Calculated properties

DFT (r2SCAN) gives the (001) surface of Au2CuSn4 in C2/m (17.6 Å film) a density of states within about 0.2 eV of the Fermi level of 0.372 states/eV per atom. WC predicts that a (1 0 0) slab of Cs2AuH5 in I4mm, No. 107 (thickness t = 15.5 Å) has a calculated band gap of 1.53 eV.